HSE06 on r2SCAN geometries run on amorphous indium-gallium oxide (1:5 In:Ga), O atom (bonded to 3 Ga at 1.81 to 1.94 Å) (the higher in coupling of 2 such), defect-free, quenched sample 3 (remark: such values missed their lab check; a learned potential made the glass) finished: ¹⁷O QCC (C_Q) = 6.55 MHz
RPBE//rev-vdW-DF2 run on reaction Ru(C6H6)(tmm)* → Ru(tmm)* + C6H6* on Ru(0001) precovered with 3.1 tmm per nm², 1.59 nm² cell, tmm: trimethylenemethane (remark: no saddle, and the path may rise further; the reactant is unbound in this method, so this means little) finished: maximum energy along the proposed reaction path, relative to the adsorbed reactant = 6.13 eV
HSE06-D3(BJ)//r2SCAN+rVV10 run on SiO2(101) (α-cristobalite, 4.9 single silanols/nm²), reaction O-W(NtBu)2(NMe2)* + H → O-W(NtBu)2(NMeCH2)* + H2 (hydrogen abstraction by a radical; following O-H* + W(NtBu)2(NMe2)2 → O-W(NtBu)2(NMe2)* + HNMe2; the grafted W is bonded to one O of the surface), 1.63 nm² cell finished: E_LUMO of the reacted slab vs. vacuum (any gas-phase product removed) = -2.09 eV
HSE06 on r2SCAN geometries run on amorphous indium-gallium oxide (3:1 In:Ga), O atom (bonded to 2 In and 1 Ga; 3.11 Å from the defect) at an O vacancy with one H 2.3 Å away (charge -1; as H on metal; the missing O was bonded to 4 In; the metals nearest to the vacant site are Ga at 1.6 Å, In at 2.2 Å, In at 2.3 Å, In at 2.6 Å and In at 3.7 Å) (remark: such values missed their lab check; a learned potential made the glass; it may ionize in a larger cell; metals trap two of the electrons, and in HSE06 such forms are almost never as stable as charge +1) finished: ¹⁷O QCC (C_Q) = 5.53 MHz